DFT results

Q: What does r2SCAN give for a freestanding [100]-oriented nanowire, 1.07 nm in diameter, of cubic gold (No. 225) (21 atoms/cell)?
A: The share of the bulk's bonds lost in the ideal cut (bonds of up to 3.5 Å) is 27 % and the share of undercoordinated atoms in the ideal cut is 76 %.